DFT results

At the r2SCAN+rVV10 level, the reaction WF6 → WF5* + F* (dissociative adsorption) on bare Cu2O(111) (1.24 nm² supercell) (remark: this method missed its lab check on barriers; other bonds change too) shows an E_act (adsorbed reactants → TS) of 0.14 eV, a TS energy relative to isolated reactants of -1.36 eV, a reverse barrier of 0.11 eV and an overall barrier height, max(E_j − E_i) over all states i and later states j of 0.14 eV. At the DFT (r2SCAN) level, dissolved Cd in NiAl (space group Pm-3m) (rich limits set by the pure elements or spontaneous vacancies, ignoring other compounds) (remark: this method missed its lab check; this route is in doubt) shows an equilibrium activation energy Q for diffusion via Ni vacancies in the Ni-rich limit, measured from its lowest-energy site of 5.98 eV, a Q (V_Al mechanism, equilibrium, Ni-rich, from the most stable site) of 2.90 eV, a Q (V_Ni mechanism, equilibrium, Al-rich, from the most stable site) of 2.81 eV and an equilibrium activation energy Q for diffusion via Al vacancies in the Al-rich limit, measured from its lowest-energy site of 3.96 eV. At the r2SCAN on HSE06 geometries level, substitutional Be in cubic diamond (C) (charge 0, spin 1, about Cs symmetry, nucleus: Be with 4 C at 1.61 to 1.74 Å, part of the defect, 1.74 Å from the atom with the most spin) shows an isotropic ⁹Be HFCC a_iso of 2.98 MHz, a ⁹Be anisotropic hyperfine parameter b (A∥ = a + 2b) of 1.58 MHz, a quadrupole interaction constant eQV_zz/h for ⁹Be of -1.59 MHz and a net unpaired spin inside the atomic Voronoi polyhedron of 0.194 electrons. According to DFT (r2SCAN), Ti on Al's site in a stack of amorphous Al2O3 between TiN(001) electrodes with 5.2 more O per nm² (9.4 Å from the electrode's outer plane at interface 1, in the amorphous Al2O3, at a site bonded to 4 O, 8.6×10¹³ per cm²) (remark: one site in one model) has a charge state at the electrode Fermi level of 1 e, a ΔN_Bader of the electrode due to the defect (positive for electrons gained) of 0.36, a Bader charge on Ti of 2.30 e and a shortest bond distance from the Ti atom, to a neighboring O of 1.800 Å.